Calculated properties

| Compound | Symmetry | Case | Functional | Remark | Result |
|---|---|---|---|---|---|
| clean GaAs(001)-β2(2×4) | - | reaction PH3(g) → PH2* + H* (dissociative adsorption; PH2 goes to the Ga atom and H to the As atom) at a threefold atom at the trench's edge and the dimer atom that it bears (bare Ga and bare As), 2.55 nm² cell | transition-state theory on rev-vdW-DF2//r2SCAN+rVV10 | r2SCAN+rVV10 missed its lab check on barriers | log rate (base 10, s⁻¹ per free site) with the gas at 1 Torr as the initial state, at 400 °C -1.6; log rate (base 10, s⁻¹ per free site) with the gas at 1 Torr as the initial state, at 550 °C -0.8; log rate (base 10, s⁻¹ per free site) with the gas at 1 Torr as the initial state, at 700 °C -0.2; base-10 logarithm of the rate constant (s⁻¹) at 400 °C, with the adsorbed state as the initial state 4.2; base-10 logarithm of the rate constant (s⁻¹) at 550 °C, with the adsorbed state as the initial state 5.7; base-10 logarithm of the rate constant (s⁻¹) at 700 °C, with the adsorbed state as the initial state 6.7 |
| perovskite CaTiO3 with 2 La for Ca and 2 Al for Ti in 8 formula units | - | one quasi-random cell, stress-free | LDA | not checked against measurements; the perovskite cell's tilts and polarity may come from its cation order | ΔE vs. 0.75 CaTiO3 (perovskite) + 0.25 LaAlO3 (perovskite) 55.8 meV per formula unit |
| atomic H adsorbed on bare Pt(111) | - | coverage 0.94 per nm² | r2SCAN+rVV10 | this method missed its lab check; the program warned about an electronic state | adsorption energy, negative when adsorption is favourable -2.92 eV; adsorption energy referenced to half a gas-phase H2 molecule -0.58 eV |
| bare TiN(100) versus amorphous Si3N4 with 4.3 NH2 and 4.3 NH per nm² | - | initial uptake of (2,4-dimethylpentadienyl)(ethylcyclopentadienyl)ruthenium after the inhibitor butanal (100 Pa; a full layer wherever it stays), precursor at 10 Pa | transition-state theory on rev-vdW-DF2//r2SCAN+rVV10 (no better than guessing on published processes) | this method missed its lab check on sticking probabilities; first steps on ideal surfaces, not a film's selectivity; one patch of a glass that a learned potential made; the slab has a lower form; this approach missed its lab check on selectivity; uptake on Si3N4 may be too low; uptake on TiN(100) may be too low | log₁₀ of the uptake-rate ratio of TiN(100) to Si3N4 at 250 °C -49.1; log₁₀ of the uptake-rate ratio of TiN(100) to Si3N4 at 350 °C -42.2 |
| gaseous RuBr⁻ | - | quintet, anion of: ruthenium monobromide | ωB97M-V//ωB97X-D3(BJ) | the triplet is spin-contaminated, so the true gap may differ much | electronic energy of the triplet state with respect to the quintet state 0.17 eV |
| Mo(NH)Cl2_ads → MoCl2_ads + NH_ads on Mo2N(001) (β phase, Mo/N surface termination) | - | - | r2SCAN+rVV10//rev-vdW-DF2 | this method puts whole depositions too far uphill | energy of reaction with all species adsorbed separately -0.03 eV |
| clean TiN(100) | - | SiH3(NSi2H6) adsorbed, slab cell with a surface area of 1.16 nm² | RPBE//r2SCAN+rVV10 | not checked against measurements | molecular adsorption energy (negative if bound) 0.19 eV |
| reaction Al(CH3CH(CH2)CH3)Cl* → Al(CH3CH(CH2)CH3)* + Cl* on Al-terminated θ-CuAl2(001) | - | - | optB88-vdW//rev-vdW-DF2 | the same calculation in rev-vdW-DF2 missed its lab check | reaction barrier measured from the adsorbed reactant 0.50 eV |
| Sb adatom on freestanding monolayer β-antimonene | - | - | rev-vdW-DF2 | such values missed their lab check | (+/0) thermodynamic transition level above the valence band edge -0.27 eV; (+/0) thermodynamic transition level below the conduction band edge 1.49 eV; defect level ε(+1/0) with respect to the vacuum level -5.23 eV; (0/-) thermodynamic transition level above the valence band edge 0.93 eV; (0/-) thermodynamic transition level below the conduction band edge 0.29 eV; defect level ε(0/-1) with respect to the vacuum level -4.02 eV |
| Ge–Si oxidation by H2O2(aq) in SiGe modeled as the Ge(SiH3)(OH)2-SiH3 cluster | - | 6 extra explicit H2O, [etchant] = 1 M, multistep oxidation pathway | ωB97M-V/C-PCM//B3LYP-D4 | this method missed its lab check; the change with temperature is unreliable; ωB97M-V's barriers for Ge and SiGe are far above those from measured etch rates | base-10 logarithm of the per-bond Eyring rate in s⁻¹ at 80 °C and an etchant concentration of 1 mol L⁻¹ -1.9 |
| polar o-phase (Pca21) ZrO2 (011) film with 8 layers of metal ions and vacuum on both sides | - | c-axis polarization, 4 H2O added to each side of the slab, in-plane cell area 38 Å² | r2SCAN+rVV10 | not checked against measurements | relative change in interlayer spacing from the bulk value for cation layers 1 and 2 (layer 1 at the positive face of the polarisation) -8.9 %; relative change in interlayer spacing from the bulk value for cation layers 2 and 3 (layer 1 at the positive face of the polarisation) 3.9 %; relative change in interlayer spacing from the bulk value for cation layers 3 and 4 (layer 1 at the positive face of the polarisation) 0.2 %; relative change in interlayer spacing from the bulk value for cation layers 4 and 5 (layer 1 at the positive face of the polarisation) 1.3 %; relative change in interlayer spacing from the bulk value for cation layers 5 and 6 (layer 1 at the positive face of the polarisation) 0.4 %; relative change in interlayer spacing from the bulk value for cation layers 6 and 7 (layer 1 at the positive face of the polarisation) -0.6 % |
| TiSi2 | Fddd | randomly placed Ge atoms on Si sites, 2.9 per 100 lattice sites, or 4% of the Si sites | PBEsol | - | calculated density 4.30 g/cm³; volume change relative to the perfect crystal with the same number of lattice sites (uncertainty at least 0.5 percentage points) 0.7 % |
| gas-phase TS for protolytic formation of SiCl(CH3)3 from SiH(CH3)3 and HCl with release of H2 | - | on the singlet potential energy surface | ωB97X-D3(BJ) | - | d(Si–H) of the breaking bond 1.77 Å; bond order (Mayer) of the Si–H bond undergoing cleavage 0.35; d(H–Cl) of the breaking bond 1.80 Å; bond order (Mayer) of the H–Cl bond undergoing cleavage 0.22; distance between the Si and Cl atoms of the bond being made 2.63 Å; MBO of the forming Si–Cl bond 0.49 |
| diamond cubic elemental silicon | Fd-3m, #227 | hafnium substitutional (Hf_Si), RTA at T = 300 K, 1×10²⁰ cm⁻³ neutral defects, Hf displaced from the lattice site after relaxation | HSE06 (partly with r2SCAN force constants) + T-matrix and Boltzmann transport | the same calculation in r2SCAN missed its lab check; from a small supercell, whose images affect the defect strongly | vibrational frequency below which modes carry 50% of the phonon heat flux 1.9 THz; phonon MFP Λ at κ_cum/κ_L = 50% 71 nm |
| Ti at the coincidence interface of Mo(110) with bcc Ta(110) | - | most stable site, one solute atom per 0.63 nm², matched at 9:8 surface cells, rotated by 19.5°, Ta strained by 1.1% and 1.1% | r²SCAN | an idealized interface, with no sites tried inside the Ta; an atom of the conductor has entered the other material | distance from the Ti solute to the nearest Mo atom 2.72 Å; Bader charge of the titanium solute 1.20 e; Hirshfeld magnetic moment of the Ti solute 0.00 μB; V_Voronoi of the Ti solute 15.7 Å³ |
| isolated system of one neutral helium atom and one neutral hafnium atom | - | lowest electronic state identified | scalar-relativistic r2SCAN | - | energy of the HOMO with the atoms 0.8 Å apart -4.59 eV; energy of the HOMO with the atoms 0.9 Å apart -4.45 eV; energy of the HOMO with the atoms 1 Å apart -4.34 eV; energy of the HOMO with the atoms 1.1 Å apart -4.25 eV; energy of the HOMO with the atoms 1.2 Å apart -4.17 eV; energy of the HOMO with the atoms 1.3 Å apart -4.11 eV |
| ZrO2:(Al,F) in the polar Pca2₁ phase, 12.5% cation-site Al and 6.25% anion-site F | - | no applied stress, one SQS realization with cell contents Zr28Al4O60F4 | HSE06 | not checked against measurements; the polar phase is strongly distorted; a more distorted form of the stress-free polar phase is lower | unit-cell parameter a 5.346 Å; lattice constant b 4.995 Å; c lattice parameter 5.078 Å |
| an extra Mg atom in organosilicate glass (SiCOH) with one methyl group to each Si | - | charge +1, Fermi level at mid-gap, mean over cells' lowest sites | HSE06 on r2SCAN geometries | not checked against measurements; the glass is a bond-switching model | solution energy relative to a free magnesium atom -0.52 eV |
| polar orthorhombic (Pca21) ZrO2 with Ba on 3.12% of the cation sites and compensating vacancies on 1.56% of the O sites | - | (111) film at +1% biaxial strain, one quasi-random Zr31BaO63 cell, single domain, axis 1 the long one and 3 along the polarization as counted from fluorite | PBEsol | not checked against measurements | stiffness coefficient C44 76 GPa; stiffness coefficient C55 71 GPa; stiffness coefficient C66 101 GPa |
| Al(C2H5)Br2 on Al-terminated Al3Ta(110) | - | - | detailed balance with unit sticking on r2SCAN+rVV10//rev-vdW-DF2 | the same calculation in rev-vdW-DF2 missed its lab check on binding energies | log10 of the rate constant for desorption in s⁻¹ at 200 °C -5.8; log10 of the rate constant for desorption in s⁻¹ at 300 °C -1.8; log10 of the rate constant for desorption in s⁻¹ at 400 °C 1.1 |
| the reaction Ru(C2H5)(CO)* → Ru(CO)* + C2H5* on Ru(10-15) | - | - | harmonic transition-state theory on RPBE//rev-vdW-DF2 | - | log10(k_f/s⁻¹) at 200 °C 9.0; log10(k_f/s⁻¹) at 300 °C 9.6; log10(k_f/s⁻¹) at 400 °C 10.0; log10 of the reverse rate constant in s⁻¹ at 300 °C, per site at unit coverages 8.0 |
| amorphous TiO2 with 4.1×10¹⁴ OH/cm² | - | tetrakis(dimethylamido)titanium adsorbed on a full inhibitor layer of bis(dimethylamino)dimethylsilane (bound by SiMe2(NMe2)2 + H* → SiC4H12N* + C2H7N; 2.0 per nm²), lateral cell area 1.46 nm², under 10 Pa of gas | transition-state theory on HSE06-D3(BJ)//r2SCAN+rVV10 | not checked against measurements; one patch of a glass that a learned potential made; with estimated vibrations | log10 θ_eq of the intact molecule at 250 °C, neglecting reactions -6.2 |
| near-interface oxygen vacancy in a-SiO2/a-InGaZnO4 | - | 3-coordinated site (all In) in amorphous InGaZnO4, 1.2 Å away from interface 2 | HSE06 | one site in one model; not converged with the cell's size; an unsure charge correction; this method missed its lab check | effective correlation energy U for defect charge q = -1 -0.92 eV |
| the reaction SiBr2Cl2* → SiBr2Cl* + Cl* on Si-terminated NbSi2(10-12) | - | - | RPBE//rev-vdW-DF2 | a lower path, on which other bonds change too, may exist | energy of the activated complex relative to the reactant in the gas phase 0.93 eV |
| aqueous Si-O scission with H2PO4⁻ as the etching species (Si(OSiH3)F2-OSiH3 cluster for SiO2) | - | associative attack at 1 molar etchant, with 3 more water molecules included explicitly | r2SCAN-D4/SMD//B3LYP-D4 | this method missed its lab check | relative Gibbs energy of transition state 5 (Si–O scission, 25 °C, separated reactants = 0) 38.0 kJ/mol; G(product complex) − G(separated reactants) at 25 °C 14.8 kJ/mol |
| SiMe3(OEt) adsorbed on α-cristobalite SiO2(101) with 2.4 OSiMe3 and 2.4 OH per nm² | - | adsorbed without dissociation, 0.61/nm² | ωB97M-V//r2SCAN+rVV10 | not checked against measurements; distant slab atoms move, so it may depend on the cell's size; one of several forms of this termination | adsorption energy, negative when adsorption is favourable -0.71 eV |
| post-reaction complex for the gas-phase ligand metathesis TiF4 + SiH(CH3)3 → TiHF3 + SiF(CH3)3 | - | spin multiplicity 1 | PBE0-D3(BJ)//ωB97X-D3(BJ) | not checked against measurements | H(298 K) − ΣH(free reactants, 298 K) 14.5 kJ/mol |
| interstitial H in amorphous In-Ga-Zn oxide (In:Ga:Zn = 1:2:1) | - | 171-atom sample no. 7 | HSE06 + transition-state theory with r2SCAN prefactors | a learned potential made the glass; the activation energy is too high, to judge by measurements | log10 D (cm²/s) at 100 °C, q = +1 -16.9; log10 D (cm²/s) at 200 °C, q = +1 -13.6; log10 D (cm²/s) at 300 °C, q = +1 -11.5; log10 D (cm²/s) at 400 °C, q = +1 -10.1 |
| α-aluminum(III) oxide | R-3c, #167 | hydrogen interstitial adjacent to silicon replacing aluminum (H_i–Si_Al), charge 0, atom: O with 3 Al at 1.74 to 1.82 Å and 1 O at 2.27 Å, 1.8 Å from the defect | HSE06 ΔSCF on r2SCAN geometries | such values missed their lab check | O 1s core-level shift relative to the perfect crystal -1.75 eV |
| CHCHCH adsorbed on the Si-precovered (13.0 nm⁻²), Ni/Si-terminated (111) surface of NiSi | - | lateral cell area: 1.16 nm² | rev-vdW-DF2 | - | net QTAIM charge on the adsorbate -1.95 e; ΔΦ (after minus before adsorption) -0.27 eV; wavenumber of the stiffest harmonic adsorbate mode 3032 cm-1 |
| low-density non-crystalline InGaZnO4 (mass density 5.53 g/cm³) | - | O atom (of a hydroxyl; neighbours Ga at 1.92 Å (which has 4 O), Zn at 1.96 Å (4 O), Zn at 2.39 Å (5 O); H at 0.974 Å; 0.97 Å from the defect) at interstitial H (charge +1; as a hydroxyl; nearest metals Zn at 2.3 Å, Ga at 2.4 Å, Zn at 2.8 Å, Zn at 2.9 Å and Zn at 3.1 Å) | LAK on r2SCAN geometries | such values missed their lab check; a learned potential made the glass; the sign means little, as η is near 1 | ¹⁷O quadrupolar coupling constant C_Q -6.55 MHz; EFG asymmetry parameter η 0.79 |
| extra aluminum atom in a bond-switched, ordinary-density glassy SiO2 model | - | charge state +2, E_F at midgap, averaged over the lowest-energy site of each cell | HSE06 on r2SCAN geometries | not checked against measurements; the glass is a bond-switching model | solution energy relative to a free aluminum atom -1.21 eV |